Calculated properties

Calculations on the etch step (*O)Si(OH)3 + H2O(g) + NH3(g) → *OH + NH3(g) + Si(OH)4(g) (H2O breaking the last Si-O back bond, with NH3 as the proton's relay; once the site has reacted with 2 H2O) on α-cristobalite SiO2(101) with 4.9 single silanols per nm² (1.63 nm² cell) with r2SCAN+rVV10 yield a position of the slab's highest filled level prior to reaction, with the vacuum level set to zero of -8.26 eV, a LUMO level of the slab before the etch step (E_vac = 0) of -1.62 eV, a slab HOMO energy vs. vacuum after reaction, with any gas-phase product removed of -8.18 eV and a lowest unoccupied eigenvalue of the reacted slab, referenced to the vacuum level, with no gas-phase products present of -1.50 eV.
With r2SCAN+rVV10, we obtain for the etch step (*C)3SiH + HF(g) → (*C)2SiHF + *CH (HF breaking the Si-C back bond) on 4H-SiC(0001), with one H on each top Si atom (0.98 nm² cell) (remark: on the hexagonally stacked one of this polytype's two terraces) a position of the slab's highest filled level prior to reaction, with the vacuum level set to zero of -6.13 eV, a LUMO level of the slab before the etch step (E_vac = 0) of -3.29 eV and a change in the slab's outward dipole per simulation cell on going from the unreacted surface to the saddle point of -0.06 e Å.
Calculations on the etch step (*N)2(*NH)SiH + HF(g) + H2O(g) → (*N)2(*NH)SiF + H2(g) + H2O(g) (HF replacing H, with H2O as the proton's relay) on (0001) face of beta-Si3N4 carrying 6.0 NH2 and 6.0 NH groups per square nanometer (1.50 nm² cell) with r2SCAN+rVV10 yield a position of the slab's highest filled level prior to reaction, with the vacuum level set to zero of -4.33 eV, a LUMO level of the slab before the etch step (E_vac = 0) of -0.54 eV and a change in the slab's outward dipole per simulation cell on going from the unreacted surface to the saddle point of -0.01 e Å.
With r2SCAN+rVV10, we obtain for NiCl2 (10-14) (1.44 nm² cell) a valence band edge of the slab, referenced to the vacuum level of -6.74 eV and a LUMO energy of the slab with respect to the vacuum level of -4.97 eV.
Calculations on a full inhibitor layer of 3-hexyne (bound by hexyne + H* → C6H11*) on OH-terminated amorphous TiO2 (4.1 OH nm⁻²) (1.46 nm² cell, 2.7 molecules per nm²) with r2SCAN+rVV10 (remark: one patch of a glass that a learned potential made; sensitive to the site) yield an energy of the highest occupied electronic state of the slab with respect to the vacuum level of -5.01 eV and a lowest unoccupied level of the slab relative to vacuum of -3.65 eV.
With r2SCAN+rVV10, we obtain for the etch step (*Si)2(*SiCl)Si• + CH2F2(g) → (*Si)2(*SiCl)SiF + CH2F(g) (the dangling bond taking F from CH2F2) on Cl/Si(100)-(2×1) with Cl-Si-Si-Cl dimers (1.18 nm² cell) (remark: its k-points omit Γ, so the gap may be too wide) a position of the slab's highest filled level prior to reaction, with the vacuum level set to zero of -6.07 eV, a LUMO level of the slab before the etch step (E_vac = 0) of -4.94 eV and a slab HOMO energy vs. vacuum after reaction, with any gas-phase product removed of -6.27 eV.
With r2SCAN+rVV10, we obtain for the etch step *Al + *OH + HF(g) → *Al-F + H2O(g) (HF turning OH into H2O) on slab of AlN(10-10) with one OH adsorbed at each top-layer Al site and one H at each top-layer N site (0.93 nm² cell) (remark: the surface is metastable, as it has a lower form) a slab HOMO energy vs. vacuum after reaction, with any gas-phase product removed of -7.17 eV, a lowest unoccupied eigenvalue of the reacted slab, referenced to the vacuum level, with no gas-phase products present of -2.06 eV and a change in outward dipole moment per cell after the reaction step and removal of any gaseous product, relative to the surface before the step of -0.11 e Å.
Calculations on bare bixbyite Y2O3(111) (1.94 nm² cell) with HSE06-D3(BJ)//r2SCAN+rVV10 yield a valence band edge of the slab, referenced to the vacuum level of -6.37 eV and a LUMO energy of the slab with respect to the vacuum level of -1.99 eV.
Calculations on the etch step *ZnF + HF(g) → *ZnF-F + H (on 1 O) (HF splitting its H-F bond; once the site has reacted with 1 HF) on bare amorphous InGaZnO4 (at a site with one Zn that starts bonded to F at 1.96, O at 1.96, O at 1.98 and O at 2.04 Å, 1.16 nm² cell) with r2SCAN+rVV10 (remark: one patch of a glass that a learned potential made; the reference surface relaxed to a lower form) yield a position of the slab's highest filled level prior to reaction, with the vacuum level set to zero of -6.93 eV, a LUMO level of the slab before the etch step (E_vac = 0) of -5.23 eV and a μ⊥(products adsorbed) − μ⊥(initial surface) per cell, positive toward the vacuum of -0.12 e Å.
Calculations on amorphous Al2O3 with 7.2 F per nm² (1.11 nm² cell) with r2SCAN+rVV10 (remark: one patch of a glass that a learned potential made; the surface is metastable, as it has a lower form) yield a valence band edge of the slab, referenced to the vacuum level of -8.27 eV and a LUMO energy of the slab with respect to the vacuum level of -3.63 eV.
Calculations on single-layer MoS2 after substitution of 2 O for each of 0.7 S atoms per nm² (1.40 nm² cell) with HSE06//r2SCAN+rVV10 yield a valence band edge of the slab, referenced to the vacuum level of -6.74 eV and a LUMO energy of the slab with respect to the vacuum level of -4.66 eV.
Calculations on the etch step ClF3(g) → ClF2 (near the surface, with no covalent bond to it) + F (on 1 S), where the ClF2 is held as an anion (ClF3 breaking its Cl-F bond) on monolayer WS2 (1.39 nm² cell) with r2SCAN+rVV10 (remark: its k-points omit Γ, so the gap may be too wide) yield a position of the slab's highest filled level prior to reaction, with the vacuum level set to zero of -6.01 eV and a LUMO level of the slab before the etch step (E_vac = 0) of -3.90 eV.